DFT results

| formula | space group | method | hole conductivity effective mass (directional harmonic mean) [m_0] |
|---|---|---|---|
| monoclinic cesium actinium lanthanum selenide Cs2AcLaSe4 | P2/m | TM | 0.644 |